DFT results

Calculations on LiInW2O6 in Fm-3m, cubic with PET-MAD-S 1.6 (machine-learned potential) (remark: doubtful: the cell and its end members may not have kept one structure) yield a ΔH_mix relative to LiWO3 (R-3c) and InWO3 (R-3c) of 56.72 meV/atom.